{"formula": "InGaZnO₄ (amorphous)", "case": "Zn atom (bonded to 4 O at 1.93 to 2.01 Å), defect-free quenched configuration #5", "xc": "r2SCAN with semicore states", "remark": "such values missed their lab check; a learned potential made the glass", "C_Q (e²qQ/h) of ⁶⁷Zn [MHz]": -8.9}